* Mn3TiSe6 in R3: DFT-r2SCAN volume dependence of the magnetic moment, ∂ln m/∂ln V 0.40, bulk modulus 69.3 GPa
* Ca₅MgSr₆ in Immm: DFT-r2SCAN average Sr Bader charge 0.88 e, average Ca Bader charge -0.64 e, average Mg Bader charge -2.05 e